Calculated properties

r²SCAN predicts that SnInNi3Se2 [R-3m] has a formation energy from the elements of -0.33 eV atom⁻¹.
PET-OMat-S (machine-learned potential) predicts that Ca2La4Hf2ON [I4/mmm] (remark: without LO-TO splitting) has a top zone-centre optical mode of 406 cm^-1.
AM05 gives Cu3Ga2YO6 [C2/m] (remark: doubtful) a direction-averaged hole mass mh (harmonic mean) of 3.086 m₀.
r2SCAN-L gives MoTa5 [P-1] a density of states within about 0.4 eV of the Fermi energy of 1.109 states/eV per atom.
BLYP gives Ni6Ru3WMo2 [C2/m] a density of states within about 0.4 eV of the Fermi energy of 0.905 states/eV per atom.
HSE06 gives Al4NiSi [P4/mmm] an atomic volume of 16.3 Å³/atom.
PET-OMAD-S (machine-learned potential) predicts that CdNaCsSe2 [I-4m2] has an elastic constant C44 of 8.71 GPa, a Poisson's ratio from the Hill-averaged bulk and shear moduli of 0.259, a vL (polycrystal) of 2.776 km s⁻¹, a transverse acoustic velocity vT in polycrystalline form of 1.584 km s⁻¹ and a θD^el of 169.3 K.
mBEEF gives ordered Ba0.375Sr0.625Pb2 [Pm] (remark: doubtful: it includes the strain energy of another functional's geometry) a formation energy from the elements of -0.53 eV atom⁻¹.